DFT results

With RPBE-D3//r2SCAN+rVV10, we obtain for OH on fluorinated MgO(111) (13.1 bridging F/nm²) (adsorbed without dissociation, 1.09/nm²) (remark: not checked against measurements) an adsorption energy (negative if bound) of -0.13 eV.

Calculations on O₃ adsorbed on PF₃-precovered Rh(111) with 3.0 PF₃ per nm² (surface cell area 1.01 nm²) with RPBE//rev-vdW-DF2 (remark: the same calculation in rev-vdW-DF2 missed its lab check on clean surfaces; an adsorbed state may be short-lived; only a state on top of the layer, and a chemisorbed one may have been missed; it may split as it lands) yield an adsorption energy E_ads (negative = bound) of 0.01 eV.

Calculations on Al(N(CH3)2)3 adsorbed on Al-terminated RuAl(100) precovered with 1.9 Me-amd per nm² (1.61 nm² cell, Me-amd: N,N'-dimethylacetamidinate) with optB88-vdW//rev-vdW-DF2 (remark: the same calculation in rev-vdW-DF2 missed its lab check on clean surfaces) yield an adsorption energy E_ads (negative = bound) of -2.85 eV and a change in E_ads with respect to the pristine surface (positive = less strongly bound) of 0.20 eV.

Calculations on CH₃ on I-precovered (7.3 nm⁻²) Al-terminated γ-TiAl(110) (surface cell area 1.37 nm²) with rev-vdW-DF2 (remark: this method missed its lab check on clean surfaces; the surface itself rearranges; the layer rearranges into a lower form than its reference; the layer has a lower arrangement that the search missed; the search may have missed a lower arrangement of the layer; may include a further rebuilding of the surface) yield an adsorption energy E_ads (negative = bound) of -1.47 eV.

With rev-vdW-DF2, we obtain for NH₃ adsorbed on NH-precovered Mo(321) with 14.4 NH per nm² (surface cell area 1.11 nm²) (remark: this method missed its lab check on clean surfaces; the search may have missed a lower arrangement of the layer) an adsorption energy E_ads (negative = bound) of -0.70 eV and a change in E_ads with respect to the pristine surface (positive = less strongly bound) of 0.49 eV.

With vdW-DF2, we obtain for SiH3(NiPr2) adsorbed on bare Al(111) (coverage 0.91 per nm², intact) (remark: the same calculation in r2SCAN+rVV10 missed its lab check) an adsorption energy (negative if bound) of -0.44 eV.

With optB88-vdW//rev-vdW-DF2, we obtain for AlF₂I/Ni₂Al₃(101̄1) (Al-terminated) (remark: the same calculation in rev-vdW-DF2 missed its lab check) an adsorption energy E_ads (negative = bound) of -2.79 eV and a formation energy relative to Al(s), HF(g), HI(g) and H₂(g) of -6.48 eV.

Calculations on Hf(NMe2)4 adsorbed on GaN(10-10), with one OH on each top Ga and one H on each top N (adsorbed without dissociation, 1.01/nm²) with RPBE-D3//r2SCAN+rVV10 (remark: not checked against measurements; at best metastable, as a reacted form is lower in r2SCAN+rVV10) yield an adsorption energy (negative if bound) of -1.23 eV.

Calculations on Ti(NMe2)4 adsorbed on bare Cu2O(111) (coverage 0.81 per nm², intact) with r2SCAN+rVV10 (remark: not checked against measurements; partly dissociated, with a bond stretched by over 18%) yield an adsorption energy (negative if bound) of -3.41 eV.

With RPBE//rev-vdW-DF2, we obtain for SiCl₄ on the Si-terminated (101̄2) surface of NbSi₂ precovered with 5.2 I/nm² (surface cell area 1.53 nm²) (remark: the same calculation in rev-vdW-DF2 missed its lab check on clean surfaces) an adsorption energy E_ads (negative = bound) of 0.29 eV and a change in E_ads with respect to the pristine surface (positive = less strongly bound) of 0.07 eV.

With rev-vdW-DF2, we obtain for HCl adsorbed on Si-terminated tetragonal WSi2(112) precovered with 7.2 O per nm² (1.24 nm² cell) (remark: this method missed its lab check on clean surfaces; the surface itself rearranges; the layer rearranges into a lower form than its reference; the layer has a lower arrangement that the search missed; the search may have missed a lower arrangement of the layer; may include a further rebuilding of the surface) an adsorption energy E_ads (negative = bound) of -0.20 eV and a change in E_ads with respect to the pristine surface (positive = less strongly bound) of 0.07 eV.

With optB88-vdW//rev-vdW-DF2, we obtain for atomic I adsorbed on Ru(0001) precovered with 1.3 dmbd per nm² (1.59 nm² cell, dmbd: 2,3-dimethylbutadiene) (remark: the same calculation in rev-vdW-DF2 missed its lab check on clean surfaces) an adsorption energy E_ads (negative = bound) of -3.51 eV.